Simulation summary

BaAg$_{2}$Al$_{2}$ (space group P4/nmm, No. 129), neutral interstitial oxygen atom, 30-atom cell, from the pure elements by vdW-DF-C09 (remark: doubtful: it includes the strain energy of another functional's geometry) => ΔE$_{f}$ -4.12 eV
nickel carbide (space group P6$_{3}$22, No. 182), neutral interstitial carbon, 24-atom cell, Ni-rich by HSE06 (remark: doubtful: it includes the strain energy of another functional's geometry) => ΔE$_{f}$ 0.10 eV
MgScHfFe (space group P4mm, No. 99), neutral interstitial hafnium, 32-atom cell, from the pure elements by PBEsol (remark: doubtful: a label or description may not fit the structure that was computed) => ΔE$_{f}$ 3.04 eV
MgScPt$_{4}$Si$_{2}$ (space group Amm2, No. 38), neutral vacancy on the platinum sublattice (site 2 of 2), 24-atom cell, from the pure elements by TM (remark: doubtful: it includes the strain energy of another functional's geometry) => ΔE$_{f}$ 2.37 eV
NaBa4CuC2O10 (space group I-42m), neutral C vacancy, 36-atom cell, from the pure elements by r2SCAN => ΔE$_{f}$ 6.98 eV
IrCuIn$_{4}$ (space group P4/mmm, No. 123), neutral indium on the copper site, 24-atom cell, from the pure elements by r²SCAN+rVV10 => ΔE$_{f}$ 0.54 eV
Al$_{3}$BP$_{2}$As$_{2}$ (space group R3m, No. 160), neutral vacancy on the boron sublattice, 32-atom cell, from the pure elements by LDA (remark: doubtful: it includes the strain energy of another functional's geometry) => ΔE$_{f}$ 0.73 eV
Ca$_{2}$GeP$_{2}$ (space group Cmc2$_{1}$, No. 36), neutral interstitial lithium atom, 30-atom cell, from the pure elements by r²SCAN+D3(BJ)-ATM => ΔE$_{f}$ 0.26 eV
TaNb4Cu4Si4 (space group I4/m), neutral Nb vacancy, 26-atom cell, from the pure elements by mBEEF (remark: doubtful: it includes the strain energy of another functional's geometry) => ΔE$_{f}$ 3.72 eV
SnGe$_{4}$S$_{4}$Se (space group Cm, No. 8), neutral vacancy on the germanium sublattice (site 1 of 4), 30-atom cell, from the pure elements by PET-OMat-S (machine-learned potential) (remark: doubtful: it includes the strain energy of another functional's geometry) => ΔE$_{f}$ 0.17 eV
FeRh$_{4}$AuGa$_{2}$ (space group P4/mmm, No. 123), neutral vacancy on the gold sublattice, 32-atom cell, from the pure elements by PBEsol => ΔE$_{f}$ 1.37 eV
Pt3NiAl5 (space group P3m1), neutral Al-on-Ni antisite, 36-atom cell, from the pure elements by HSE06 (remark: doubtful: it includes the strain energy of another functional's geometry) => ΔE$_{f}$ -1.94 eV
PtNi$_{5}$Al$_{6}$ (space group Pmmm, No. 47), neutral platinum on the aluminum site (next to 6 Al, 6 Ni and 2 Pt), 24-atom cell, from the pure elements by optB86b-vdW (remark: doubtful: it includes the strain energy of another functional's geometry) => ΔE$_{f}$ 0.74 eV
NbV$_{2}$ (space group Fd$\bar{3}$m, No. 227), neutral interstitial hydrogen atom, 24-atom cell, Nb-rich by HSE06 (remark: doubtful: it includes the strain energy of another functional's geometry) => ΔE$_{f}$ -1.03 eV
La$_{2}$Ir$_{4}$ZnGe$_{3}$ (space group P$\bar{4}$m2, No. 115), neutral germanium on the iridium site (site 1 of 3), 30-atom cell, from the pure elements by HSE06 (remark: doubtful: it includes the strain energy of another functional's geometry) => ΔE$_{f}$ 2.00 eV
Y6SbTe3S2 (space group C2/m), neutral Te vacancy (site 1 of 2), 36-atom cell, from the pure elements by MACE-MPA-0 (machine-learned potential) => ΔE$_{f}$ 3.49 eV
TiPt$_{4}$S$_{3}$Se$_{7}$ (space group P3m1, No. 156), neutral selenium on the platinum site (site 1 of 4), 45-atom cell, from the pure elements by HSE06+D3(BJ) (remark: doubtful: it includes the strain energy of another functional's geometry) => ΔE$_{f}$ 1.99 eV
In$_{3}$AlN$_{4}$ (space group Pmn2$_{1}$, No. 31), neutral indium on the aluminum site, 32-atom cell, from the pure elements by LDA (remark: doubtful: it includes the strain energy of another functional's geometry) => ΔE$_{f}$ 2.48 eV
ScHf2Co4Si4 (space group C2/m), neutral Hf-on-Co antisite, 33-atom cell, from the pure elements by PBEsol (remark: doubtful: it relaxed to a cell whose proportions differ from the given one's by over 8%) => ΔE$_{f}$ 2.10 eV
bcc chromium, neutral interstitial chromium, 32-atom cell, from the pure elements by r²SCAN-L (remark: doubtful: it includes the strain energy of another functional's geometry) => ΔE$_{f}$ 5.89 eV
PtPd$_{3}$Bi$_{8}$ (space group R$\bar{3}$, No. 148), neutral platinum on the bismuth site (next to 1 Bi and 3 Pd), 24-atom cell, from the pure elements by HSE06 (remark: doubtful: it includes the strain energy of another functional's geometry) => ΔE$_{f}$ 1.22 eV
Au$_{3}$Cu$_{5}$ (space group Cmmm, No. 65), neutral vacancy on the copper sublattice (site 1 of 3), 32-atom cell, Cu-rich by r2SCAN => ΔE$_{f}$ 0.83 eV
Y$_{2}$Pd$_{6}$P$_{3}$ (space group P31m, No. 157), neutral phosphorus on the palladium site (10-fold site), 33-atom cell, from the pure elements by HSE06 (remark: doubtful: it includes the strain energy of another functional's geometry) => ΔE$_{f}$ 0.50 eV
spinel SnGe$_{2}$N$_{4}$, neutral vacancy on the germanium sublattice, 28-atom cell, from the pure elements by PBEsol => ΔE$_{f}$ 8.15 eV